| Compound | Space group | Case | Functional | Remark | Result |
|---|---|---|---|---|---|
| EtSH adsorbed on bare β-Si3N4(10-10) | - | 0.76 intact molecules per nm² | r2SCAN+rVV10 | not checked against measurements | E$_{ads}$ (negative for stable adsorption) -1.83 eV |
| S migration at Nb(110) (toward the bulk) | - | 1.6 × 10¹⁴ S atoms/cm², migration from the most favorable site no deeper than 2.15 Å to the most favorable one 2.15–4.3 Å deep | BEEF-vdW on rescaled rev-vdW-DF2 geometries | not checked against measurements; a host atom moved far off its site | overall ΔE‡ (no ZPE correction) 1.85 eV |
| Hf$_{0.25}$Zr$_{0.75}$O$_2$:Y (6.25 cat%) in the monoclinic P21/c phase with compensating V_O on 1.56% of sites | - | zero stress, one Zr$_{23}$Hf$_7$Y$_2$O$_{63}$ special quasirandom structure (SQS) | r2SCAN+rVV10 | not checked against measurements | relative energy with respect to the ferroelectric Pca2_1 phase -27.6 meV per formula unit |
| Si$_{28}$B$_6$P$_4$O$_{75}$ model of BPSG with three B and two P for every 14 Si | - | reaction Si-O + HBr → Si-Br + H-O of one molecule with one Si-O bond, attack on the Si of one SiO4 unit, at a 1.6 Å bond selected for a low-lying product, leaving O attached to 1 B and 1 Si at an angle of 140° | rev-vdW-DF2 on r2SCAN+rVV10 geometries | not checked against measurements; the glass is a bond-switching model | initial-state energy (molecule next to the bond) referenced to the free gas and the bare glass -0.24 eV |
| wurtzite AlN | P63mc | Ge on Al's site next to a vacancy of N, net spin 0 μB at charge -2 and 1 μB at charge -3 | r2SCAN + one-dimensional multiphonon theory with HSE06 coupling | such values missed their lab check badly, and real capture can be far faster | electron-capture cross section of the -2 charge state at 300 K, direct multiphonon process 7.6e-20 cm² |
| H/Ge(111) | - | reaction GeH3SiH3(g) + H* → GeH3* + SiH4(g) (exchange with a surface group; the molecule's Ge atom gives one of its own H atoms to the leaving group, and takes the surface's) at a surface Ge atom, surface supercell of 1.25 nm² | r2SCAN+rVV10 | not checked against measurements | adsorption energy before reaction (negative if bound) -0.21 eV; overall reaction energy, from separated reactants to separated products -0.42 eV; reaction energy ΔE, separated reactants → adsorbed products (before desorption) -0.55 eV; energy cost of desorbing the gaseous product from the surface 0.12 eV |
| amorphous GeSe | - | one He atom, at one cell's lowest site, centred 2.75 Å from the nearest atom of the undisturbed glass, closest contact He to Se 2.82 Å | PBE0-D3(BJ) on r2SCAN+rVV10 geometries | not checked against measurements; a learned potential made the glass | incorporation energy E$_{inc}$ (free-gas reference, negative means bound) 0.16 eV |
| bare CoSi2(111), ending in a Si-Co-Si trilayer | - | surface Co atom (bonded to 7 Si, and to I of the adsorbate; 0.6 Å below the adsorbate-free surface's top heavy atom) beside reacted TiI4 (split into I3Ti (on Co and Si) and I (on Co and Si)), coverage 0.91 per nm² | PBEsol ΔSCF on r2SCAN+rVV10 geometries | its lab check passed, but had no case like this; its calibration, in a metal, may not carry over; other products may be lower | Co 2p3/2 binding energy (referenced to the Fermi level, calibrated to one measured line) 778.41 eV |
| amorphous Ga-Zn oxide (Ga:Zn = 2:1) | - | O atom (of a hydroxyl; neighbours Ga at 1.89 Å (which has 5 O), Zn at 1.95 Å (4 O); H at 0.968 Å; 0.97 Å from the defect) at interstitial H (charge +1; as a hydroxyl; nearest metals Zn at 2.4 Å, Ga at 2.4 Å, Ga at 2.6 Å, Zn at 2.6 Å and Ga at 2.8 Å) | LAK on r2SCAN geometries | such values missed their lab check; a learned potential made the glass; includes a lasting rearrangement of the glass | nuclear quadrupole coupling constant C_Q of ¹⁷O 7.03 MHz; asymmetry parameter η of the electric field gradient tensor 0.80 |
| wurtzite zinc oxide | - | ($\mathrm{Li_{Zn}}$ + $\mathrm{Si_{Zn}}$) complex, q = +1, point group Cs | HSE06 at r2SCAN's lattice | further local modes may be missing | mean Si–O distance (defect Si to 4 O neighbours) 1.657 angstrom; mean Li–O distance (defect Li to 3 O neighbours) 1.926 angstrom |
| amorphous InGaZnO_x (In/Ga/Zn molar ratio 4/1/1) | - | O atom (neighbours Ga at 1.85 Å (which has 4 O), In at 2.02 Å (5 O), In at 2.09 Å (5 O)), defect-free quenched model 6 in its rearranged, lower-energy state, convolved with a 1 eV broadening function, energy axis calibrated on the observed ZnO peak | LAK with a full core hole on r2SCAN geometries | not checked against measurements; a learned potential made the glass | O K-edge absorption cross section at the 1st of 3 peaks 0.79 Mb; O K-edge XAS intensity at the top of peak 2 of 3 (as a cross section) 0.96 Mb; maximum cross-section of the 3rd of 3 peaks in the O K-edge absorption spectrum 0.31 Mb |
| amorphous Ga-Zn oxide (Ga:Zn = 1:2) | - | H atom (neighbours Ga at 1.66 Å (which has 4 O), Zn at 1.68 Å (3 O); nearest O at 2.56 and 2.59 Å) at interstitial H (charge -1; as H on metal; nearest metals Ga at 1.7 Å, Zn at 1.7 Å, Ga at 2.6 Å, Zn at 2.9 Å and Zn at 3.3 Å) | LAK on r2SCAN geometries | such values missed their lab check, which had only other elements; a learned potential made the glass; usually not the lowest form at this charge | ²H quadrupole coupling constant C_Q 0.077 MHz; asymmetry parameter η of the electric field gradient tensor 0.39 |
| amorphous Ga-Zn oxide (Ga:Zn = 1:1) | - | O atom (neighbours Ga at 1.85 Å (which has 3 O), Ga at 1.88 Å (4 O), Zn at 1.92 Å (3 O); 2.8 Å from the defect) at an O vacancy (charge 0; the missing O was bonded to 2 Ga and 2 Zn; nearest metals Zn at 1.7 Å, Ga at 1.8 Å, Ga at 1.8 Å, Zn at 2.6 Å and Zn at 3.1 Å), 1 eV broadening, energy scale calibrated to ZnO's measured peak | r2SCAN with half a core hole | such values missed their lab check; a learned potential made the glass | X-ray absorption onset E$_{onset}$ at the O K edge (0.25 Mb criterion) 532.29 eV; E$_{centroid}$ (O K-edge XAS, 528–548 eV) 539.15 eV; X-ray absorption peak energy E$_p$ (O K edge, 1st of 4 peaks) 535.0 eV; energy of the 2nd of 4 peaks in the O K-edge XANES 537.3 eV; oxygen K-edge NEXAFS peak position (3rd peak out of 4) 541.4 eV; oxygen K-edge absorption peak energy (4th of 4 peaks) 545.8 eV |
| clean Cu$_2$O(111) surface | - | surface Cu atom (bonded to O, and to O of the adsorbate; 0.5 Å below the adsorbate-free surface's top heavy atom; one of 2 alike) beside reacted 2,2,6,6-tetramethyl-3,5-heptanedione (enol) (split into C11H19O2 (on Cu) and H (on O)), coverage 0.81 × 10¹⁴ cm⁻² | HSE06 ΔSCF on r2SCAN+rVV10 geometries | its lab check passed, but had no case like this; another termination may be more stable; the surface is metastable, as it has a lower form; includes a rearrangement of the slab; its calibration, in a metal, may not carry over; other products may be lower; less sure for a transition metal in a compound | Cu 2p3/2 binding energy (referenced to the vacuum level of the adsorbate-free surface, calibrated to one measured line) 937.69 eV |
| hydroxylated ($\bar{1}$11) face of monoclinic-phase ZrO$_2$ bearing 4.5 bridging OH groups per square nanometer | - | O atom (bonded to C, and to Zr of the surface) of intact adsorbed tBuCOOH, coverage 0.75 × 10¹⁴ cm⁻² | PBEsol ΔSCF on r2SCAN+rVV10 geometries | its lab check passed, but had no case like this; at best metastable, as a reacted form is lower | O 1s binding energy (referenced to the vacuum level of the adsorbate-free surface, calibrated to one measured line) 537.15 eV; O 1s CLS relative to the substrate component 2.32 eV |
| SiO$_2$ film on Si$_3$N$_4$ | - | Si atom (bonded to 4 O at 1.62 to 1.64 Å; 2.8 Å from the defect's centre; 3.7 Å into the amorphous SiO2 from the other interface) at an O vacancy (charge +2; 5.1 Å into the amorphous SiO2 from the interface) in a stack | PBEsol ΔSCF on HSE06 geometries | atoms' shifts narrowly missed their lab check; one small model of the interface; the frozen core made Si's shifts 12% too large in test molecules; includes this model's interface dipole | silicon 2p binding energy minus its average over the interior of the amorphous Si$_3$N$_4$ lacking the defect 2.73 eV; initial-state contribution to the Si 2p core-level shift relative to the mean line position inside defect-free amorphous Si$_3$N$_4$ 1.78 eV; Si 2p binding energy shift arising from final-state effects, relative to the average line inside the amorphous Si$_3$N$_4$ in the absence of the defect 0.95 eV |
| clean (001)-oriented C54 TiSi$_2$ surface | - | surface Si atom (bonded to 2 Si and 3 Ti, and to C of the adsorbate; level with the adsorbate-free surface's top heavy atom) beside intact adsorbed COS, coverage 0.64 × 10¹⁴ cm⁻² | r2SCAN on r2SCAN+rVV10 geometries | the thin slab distorts; the surface is metastable, as it has a lower form; partly dissociated, with a bond stretched by over 18% | Bader effective charge of silicon in the ground state 0.29 e; Bader atomic charge q(Si) in the core-hole final state, hole charge counted -0.40 e |
| monoclinic hafnium oxide | P2$_1$/c, no. 14 | ($\mathrm{N_{O}}$ + $\mathrm{V_{O}}$) complex, at O sites with 4 Hf neighbors (average 2.20 Å) and 4 Hf neighbors (average 2.20 Å), spin moment 0 μB in the -1 charge state and 1 μB in the -2 charge state, with the -2 charge state in a metastable structure | HSE06 + one-dimensional multiphonon theory | the pair isn't bound at some charges; such values missed their lab check badly, and real capture can be far faster | electron-capture cross section of the -1 charge state at 300 K, direct multiphonon process 1.1e-18 cm²; electron-capture cross section of the -1 charge state at 150 K, direct multiphonon process 1.9e-20 cm²; electron-capture cross section of the -1 charge state at 450 K, direct multiphonon process 6.9e-18 cm²; direct multiphonon electron capture coefficient at 300 K for the defect in charge state -1 9.9e-12 cm³/s; thermal activation energy of σ$_n$ near 300 K, electron capture at q = -1 0.13 eV |
| amorphous InGaZnO_x (In/Ga/Zn molar ratio 1/4/1) | - | O atom (bonded to 2 Ga and 1 Zn; 2.67 Å from the defect) at interstitial H (charge -1; as H on metal; nearest metals Ga at 1.6 Å, Zn at 1.8 Å, Ga at 2.8 Å, Ga at 2.9 Å and In at 3.1 Å) | DFT-r2SCAN | not checked against measurements; a learned potential made the glass; usually not the lowest form at this charge; includes a lasting rearrangement of the glass; without the cell's charged background, about 0.2 eV higher per unit of positive charge; with the core hole its sign may differ | O 1s XPS binding energy shift (initial-state approximation) referenced to the mean of all O sites in the defect-free film 0.03 eV; initial-state O 1s core-level shift (CLS) from the same atom's binding energy in the pristine structure -0.05 eV |
| elementary step Al(CH$_3$)$_2$Cl$_2$* → Al(CH$_3$)$_2$Cl* + Cl* on the Al/Cu-terminated η2-CuAl(001) surface, with cell axes ordered b < c < a | - | - | rev-vdW-DF2 | this method puts whole depositions too far uphill | reaction energy for separately adsorbed reactants and products -0.19 eV |
| the second transition state in the aqueous oxidation of the Si-Si bond of SiH(SiH3)(OH)-SiH3 (a cluster model of silicon) by H2O2 with HCl | - | 3 further explicit waters, etchant at 1 mol/L, its parts already together, multistep oxidation; at this point: 2 Si-O bonds form, Si-Si breaks, O-O breaks and H transfer | B3LYP-D4/C-PCM | - | Si–Si(leaving group) distance 2.415 angstrom; imaginary-mode frequency ν$_i$ (magnitude) 449 cm^-1; incipient Si–O bond length 2.853 angstrom; angle θ between the incipient bond and the bond to the leaving group (LG) 106 deg |
| amorphous SiO2 with 4.1 OH per nm² | - | band of the antisymmetric C-H stretch of CH3 bonded to C (2 modes per cell) at the reacting site before the step O-H* + O-Si(nPr)Cl2* → (O)2Si(nPr)Cl* + HCl (earlier: Si(nPr)Cl3 binds at O-H and loses Cl as HCl), 1.5 nm² cell | DFT-PBEsol | not checked against measurements; one small patch, and a learned potential made the glass; rough, from few k-points | per-cell infrared absorption intensity summed over x and y in the surface plane 26 km/mol |
| Ru(acac)2(CO)2 adsorbed on Ru(10-15) precovered with 10.6 B per nm² | - | 1.69 nm² cell, acac: acetylacetonate | RPBE//rev-vdW-DF2 | the same calculation in rev-vdW-DF2 missed its lab check on clean surfaces; the surface itself rearranges; the search may have missed a lower arrangement of the layer | adsorption energy (negative values indicate binding) -0.05 eV |
| wurtzite GaN | P63mc | F on N's site next to S on N's site, charge +1, atom: F with 3 Ga at 1.92 to 2.41 Å, part of the defect | HSE06 ΔSCF on r2SCAN geometries | such values missed their lab check, which had only other elements | F 1s core-level shift with respect to F_N in the +2 charge state -1.45 eV |
| 4H-silicon carbide | - | ($\mathrm{Ti_{Si}}$ + $\mathrm{N_{i}}$) complex, 4H polytype, charge 0, spin 1/2, on the quasi-cubic site of Si, about Cs symmetry, nucleus: Ti with 1 N at 1.92 Å and 4 C at 2.01 to 2.06 Å, part of the defect, 1.92 Å from the atom with the most spin | DD-PBE0 on HSE06 geometries | transition-metal guests' couplings missed their lab check | ⁴⁷Ti isotropic hyperfine coupling constant 3.07 MHz; ⁴⁷Ti anisotropic hyperfine coupling b (A∥ = a + 2b) 0.63 MHz |
| Cu | Fm-3m | randomly placed Ti atoms on Cu sites, 12.0 per 100 lattice sites | r2SCAN on PBEsol geometries | - | estimated relative weight of Cu states in the Fermi-level PDOS 57 %; estimated relative weight of Ti states in the Fermi-level PDOS 43 % |
| Si(100)-(2×1), with one Cl on each dimer atom, then modified (Cl replaced by F: 0.8 per nm²) | - | recoil ejection of SiF from the surface, kick along the outward normal to the group SiF as a whole, which has 3 Si-Si bonds to the surface and whose Si lies 1.95 Å below the highest atom, 1.18 nm² cell at 0 K | r2SCAN molecular dynamics | this method missed its lab check on differences between elements' cohesive energies; the threshold for a recoil of one of its atoms alone could be quite different | critical recoil energy 7.97 eV; ratio of threshold recoil energy to frozen-atom removal energy 1.28 |
| first transition state in the aqueous cleavage of the Si-H bond of Si(SiH3)3-H (a cluster model of silicon) by F⁻ | - | 6 further explicit waters, etchant at 1 mol/L, associative path; at this point: Si-F forms | ωB97M-V/SMD//B3LYP-D4 | - | Wiberg bond index of the Si–H bond to the leaving group 0.91; IAO net charge q(Si) of the central atom 0.27 e; net atomic charge of the leaving H from IAO population analysis -0.14 e; Si-F Wiberg bond order (forming bond) 0.20 |
| Zn substituting for Rh at the Σ3 (111)[1$\bar{1}$0] symmetric tilt grain boundary in RhAl with the CsCl structure | - | one segregated atom for every 0.61 nm² of boundary | RPBE | not checked against measurements; the fracture surfaces are metastable | Rice-Wang change in work of separation per solute atom, solute at its most stable site on either fracture surface (negative if embrittling) -1.12 eV |
| the reaction Si2H6* → 2 SiH3* on Ni/Si-terminated NiSi(111) precovered with 6.9 Cl per nm² | - | 1.16 nm² cell | r2SCAN+rVV10//rev-vdW-DF2 | not checked against measurements | reaction energy for separately adsorbed reactants and products -0.81 eV |
| hydroxylated rutile SnO$_2$(110) with surface densities of 4.7 terminal and 4.7 bridging OH per nm² | - | O atom (in CH4GaO; bonded to H and Ga; accepting an H bond from O, donating an H bond to O) of the adsorbed product of the step O-GaMe2* + H2O → O-GaMe(OH)* + CH4 (earlier: GaMe3 binds at O-H and loses Me as CH4), coverage 0.78 × 10¹⁴ cm⁻² | r2SCAN ΔSCF on r2SCAN+rVV10 geometries | its lab check passed, but had no case like this; the product may have lower forms | O 1s binding energy (referenced to the vacuum level of the adsorbate-free surface, calibrated to one measured line) 536.63 eV; O 1s CLS relative to the substrate component 0.63 eV; initial-state term of ΔE$_B$(O 1s) relative to the substrate line -0.58 eV; screening component of the substrate-referenced oxygen 1s binding-energy shift 1.21 eV |
| C on Si's site near the interface of nitrided SiO2 on 4H-SiC(11-20) | - | 0.9 Å into the 4H-SiC from interface 1, at a site bonded to 1 C + 2 N + 1 O | DFT-HSE06 | one site in one model; shallow levels aren't counted | q(E$_F$ = E$_{VBM}$), 4H-SiC 1 e; stable charge state at the CBM of 4H-SiC 0.00 e |